Crystal, Symmetry, Case, Functional, Longest Se bond length in the first coordination shell [angstrom], Mean transverse strain ε_trans [%]
Ge8SSe7, Pm, -1.2% uniaxial strain along [010], rev-vdW-DF2, 2.606, 0.522
ordered W0.5Mo0.5SeTe, P21/m, uniaxial [100] strain of +1.5%, PBE+D3(BJ), 2.553, -0.532